[r2SCAN+rVV10//rev-vdW-DF2] SiI2CH3 adsorbed on Si-terminated C54-TiSi2(111) (remark: the same calculation in rev-vdW-DF2 missed its lab check): formation energy (against CH4(g), SiH4(g), HI(g) and H2(g)) = -2.29 eV
[RPBE//rev-vdW-DF2] CCC adsorbed on the Al/Ir-terminated IrAl(110) surface (remark: the same calculation in rev-vdW-DF2 missed its lab check): formation energy (against CH4(g) and H2(g)) = 6.89 eV
[rev-vdW-DF2] TaCpN(CO) adsorbed on N-terminated ε-TaN(10-11) (remark: this method missed its lab check): formation energy (against Ta(s), CH4(g), H2O(g), NH3(g) and H2(g)) = 3.28 eV
[HSE06 hybrid DFT] fluorine interstitial (F_i) in a-In-Ga-Zn-O with In:Ga:Zn = 4:1:1, at a site where it rests at charge -1 as a fluoride ion, with F bonded to In at 2.16 Å, In at 2.26 Å, In at 2.38 Å, Fermi level at the conduction band minimum, against ½F2 (remark: a learned potential made the glass; not checked against measurements; one site in one model): formation energy (charge -1) = -2.71 eV